Calculated properties

- Bi2InSe4 (R-3m): r²SCAN+rVV10 density 7.27 g cm⁻³, formation energy ΔEcp relative to the most competing phases 65 meV atom⁻¹, cohesion energy 3.09 eV atom⁻¹, DOS(EF) 0.85 per eV per atom
- AgIn₃Sb₂Te₂ (P4̄m2): r²SCAN+rVV10 density 5.79 g cm⁻³, formation energy ΔEcp relative to the most competing phases 12 meV atom⁻¹, cohesion energy 2.97 eV atom⁻¹
- Hf2Ti2N3 (C2/m): DFT (r2SCAN) density 9.79 g cm⁻³, formation energy ΔEcp relative to the most competing phases 0 meV atom⁻¹, cohesion energy 6.98 eV atom⁻¹, DOS(EF) 0.42 per eV per atom
- CaPd4P3 (Pnma): DFT (r2SCAN) density 6.74 g cm⁻³, formation energy ΔEcp relative to the most competing phases 145 meV atom⁻¹, cohesion energy 4.21 eV atom⁻¹, DOS(EF) 0.60 per eV per atom
- ZnGa2GeO6 (R3): DFT (r2SCAN) density 6.35 g cm⁻³, formation energy ΔEcp relative to the most competing phases 54 meV atom⁻¹, cohesion energy 4.67 eV atom⁻¹
- Mg31RuC48 (Cm): DFT (r2SCAN) density 2.76 g cm⁻³, formation energy ΔEcp relative to the most competing phases 147 meV atom⁻¹, cohesion energy 5.17 eV atom⁻¹
- TaPd₁₂Sn₃ (Im3̄m): DFT (r2SCAN) density 11.90 g cm⁻³, formation energy ΔEcp relative to the most competing phases 9 meV atom⁻¹, cohesion energy 4.66 eV atom⁻¹, DOS(EF) 0.25 per eV per atom
- Sr₂₃SnNb₄O₃₂ (Cm): hybrid DFT (HSE06) density 4.83 g cm⁻³, formation energy ΔEcp relative to the most competing phases 96 meV atom⁻¹
- Nb₂MnFe₃ (P6₃/mmc): DFT (PBEsol) density 9.07 g cm⁻³, formation energy ΔEcp relative to the most competing phases -1 meV atom⁻¹, DOS(EF) 1.02 per eV per atom
- LiZnAsO₄ (I4̄): r²SCAN+rVV10 density 3.99 g cm⁻³, formation energy ΔEcp relative to the most competing phases 32 meV atom⁻¹, cohesion energy 4.30 eV atom⁻¹
- In₅Bi₃ (I4/mcm): DFT (PBEsol) density 8.94 g cm⁻³, formation energy ΔEcp relative to the most competing phases 28 meV atom⁻¹, DOS(EF) 0.51 per eV per atom
- CeB4 (P4/mbm): DFT (r2SCAN) density 5.80 g cm⁻³, formation energy ΔEcp relative to the most competing phases -82 meV atom⁻¹, cohesion energy 6.41 eV atom⁻¹, DOS(EF) 0.56 per eV per atom [lab value: density 5.74 g/cm³ (theoretical density)]
- Er₂Rh₁₂Ge₇ (P6̄): DFT (r2SCAN) density 10.62 g cm⁻³, formation energy ΔEcp relative to the most competing phases -3 meV atom⁻¹, DOS(EF) 0.33 per eV per atom
- In₂TeS (P3m1): rev-vdW-DF2 density 4.33 g cm⁻³, formation energy ΔEcp relative to the most competing phases 126 meV atom⁻¹
- Er₂ZnGe₃ (Pnma): DFT (r2SCAN) density 8.45 g cm⁻³, formation energy ΔEcp relative to the most competing phases 2 meV atom⁻¹, DOS(EF) 0.17 per eV per atom
- HoCuSeS (P3m1): r²SCAN+rVV10 density 6.65 g cm⁻³, formation energy ΔEcp relative to the most competing phases 6 meV atom⁻¹
- Sm16OsZn7Sb32 (I-42m): r²SCAN+rVV10 density 7.74 g cm⁻³, formation energy ΔEcp relative to the most competing phases 33 meV atom⁻¹, DOS(EF) 0.32 per eV per atom
- Sc₃PbN (Pm3̄m): r²SCAN+rVV10 density 6.68 g cm⁻³, formation energy ΔEcp relative to the most competing phases 4 meV atom⁻¹, cohesion energy 5.34 eV atom⁻¹, DOS(EF) 0.61 per eV per atom
- CrV(P2O7)2 (P1): r²SCAN+U+rVV10 density 3.03 g cm⁻³, formation energy ΔEcp relative to the most competing phases 22 meV atom⁻¹
- CdZn₄Se₅ (I4̄): DFT (r2SCAN) density 5.36 g cm⁻³, formation energy ΔEcp relative to the most competing phases 5 meV atom⁻¹, cohesion energy 2.78 eV atom⁻¹
- Sc₄As₂O (I4/mmm): DFT (r2SCAN) density 4.64 g cm⁻³, formation energy ΔEcp relative to the most competing phases 134 meV atom⁻¹, cohesion energy 5.26 eV atom⁻¹, DOS(EF) 0.55 per eV per atom
- Li₂Cu₃Ga (R3̄m): DFT (PBEsol) density 5.55 g cm⁻³, formation energy ΔEcp relative to the most competing phases 9 meV atom⁻¹, DOS(EF) 0.27 per eV per atom
- double perovskite Sr₂CaIrO₆: DFT (r2SCAN) density 6.08 g cm⁻³, formation energy ΔEcp relative to the most competing phases -42 meV atom⁻¹, cohesion energy 5.34 eV atom⁻¹
- Ba2LuBiO6 (R-3): DFT (r2SCAN) density 8.09 g cm⁻³, formation energy ΔEcp relative to the most competing phases -98 meV atom⁻¹, cohesion energy 5.45 eV atom⁻¹